compound; symmetry; case; functional; remark; result; measured
orthorhombic SiC; Pnnm; -; r²SCANh; -; computed minimum direct energy gap 1.962 eV; SiC (cubic, F-43m): smallest direct gap = 6.0 eV (300 K)
tetragonal TaNi4Al5; P4/mmm; -; HSE; -; near-Fermi-level density of states (DOS, window half-width ≈ 0.2 eV) 0.229 states/eV per atom; -
HfMgTi2Sb2; I4mm; on the lattice of HfMgTi2Bi2; r²SCAN; -; "c44 28.58 GPa; ν (Hill average) 0.278; longitudinal sound velocity v_l (polycrystalline) 4.129 km/s; transverse elastic wave velocity in the polycrystal 2.290 km/s; Debye temperature derived from elastic moduli 269.2 K"; -
Ga2ScAl3N4P2; Cm; +1% biaxial strain in the (001) plane; N12; -; average volume per atom 14.1 Å³/atom; -
AgPbSeF; P4/nmm; +2% biaxial strain in the (001) plane, other dimensions held; r²SCAN; -; computed band gap E_g 1.43 eV; -
trigonal Ba2Li6In; P-3m1; -; HSE; -; formation energy from the elements -0.12 eV/atom; -
TaMoS2Te2; P3m1; -; rev-vdW-DF2; -; near-Fermi-level density of states (DOS, window half-width ≈ 0.4 eV) 0.527 states/eV per atom; -
tetragonal Y2O2Te; I4/mmm; -1% biaxial strain in the (110) plane; r²SCAN; -; "orientationally averaged effective hole mass (harmonic average) 0.436 m0; E_strained − E_unstrained 2.165 meV/atom; mean biaxial stress (tension positive) -1.838 GPa"; -
cubic VTaMnGe; F-43m; -; PBEsol+SOC; -; near-Fermi-level density of states (DOS, window half-width ≈ 0.2 eV) 1.278 states/eV per atom; -
thortveitite-type Mg2P2O7; -; -; DFT-LDA; doubtful: it includes the strain energy of another functional's geometry; formation energy from the elements -2.84 eV/atom; -
cubic LiIrNiGa; F-43m; on the lattice of MgIrNiGa; GGA-PBEsol; -; computed band gap E_g 0.00 eV; -
triclinic C3H10Cl2N2O4; P-1; -; DD-RSH-CAM; -; computed minimum direct energy gap 10.55 eV; -
stillwellite-type BaBPO5; -; -; LC-ωPBE; -; "computed minimum direct energy gap 13.24 eV; median of the energy distribution of optical transitions 21.16 eV"; -
monoclinic MnPt2Co3; C2/m; -; r²SCAN; -; "lattice constant a 8.365 Å; b-axis lattice constant 3.783 Å; lattice parameter c 5.281 Å; volumetric mass density 12.97 g/cc; average nearest-neighbor distance 2.624 Å; angle β between the conventional lattice vectors a and c 107.7 °"; -
orthorhombic Ba2CuPd3Zn4; C222; -; r²SCAN; -; average volume per atom 20.9 Å³/atom; -
trigonal WPtS3Te; P3m1; -; rev-vdW-DF2; -; computed band gap E_g 0.00 eV; -